Q: What does r²SCAN give for gadolinium nickel germanide (GdNi4Ge) (Cmmm, No. 65)?
A: The B_0 is 159 GPa.

Task: estimate the r²SCAN result for cadmium mercury sulfide (Cd2HgS3) (Cmc21, No. 36).
Answer: B_0 60 GPa

Task: estimate the GGA-PBEsol result for intermetallic Y3IrPd2Al3 (P-62m, No. 189).
Answer: B_0 109 GPa

Task: estimate the GGA-PBEsol result for rubidium strontium chloride (RbSrCl3) (P4/mbm, No. 127).
Answer: B_0 23 GPa

Q: What does SevenNet-0 (machine-learned potential) give for Cs3K3Te2SSe3 (R3, No. 146)?
A: The B_0 is 8 GPa.

Task: estimate the GGA-PBEsol result for Ti4Rh4AsP3 (P-43m).
Answer: B_0 185 GPa

Q: What does GGA-PBEsol give for intermetallic CoNiCu2 (R-3m, No. 166)?
A: The B_0 is 200 GPa.

Q: What does MACE-MPA-0 (machine-learned potential) give for ScAlGa2Nb4O16 (P1, No. 1)?
A: The B_0 is 174 GPa.

Q: What does EAM (force field) give for intermetallic TiTaW4 (Cmmm, No. 65)?
A: The B_0 is 241 GPa.

Task: estimate the r²SCAN result for magnesium gallium selenide (P-42m, No. 111).
Answer: B_0 44 GPa

Q: What does PET-OMAD-S (machine-learned potential) give for La4Te2SeS5 (P1, No. 1)?
A: The B_0 is 49 GPa.

Task: estimate the GGA-PBEsol result for cesium rubidium sulfide (CsRbS2) (Imm2, No. 44).
Answer: B_0 15 GPa